Computed values

With DFT-r2SCAN, we obtain for Cs1 Li1 Nb2 O6 (space group P4/mmm) an E_form of -2.53 eV atom⁻¹.
Calculations on ErMn4Sn2 (space group I4/mcm) with DFT-PBE yield an E_form of 0.08 eV atom⁻¹.
Calculations on Ag2 La2 O10 Zr3 (space group I4/mmm) with MACE-MPA-0+D3(BJ) (machine-learned potential) yield an E_form of -2.88 eV atom⁻¹.
With MS2, we obtain for As2 Mg1 Pt1 (space group R3m) (remark: doubtful: it includes the strain energy of another functional's geometry) an E_form of -0.06 eV atom⁻¹.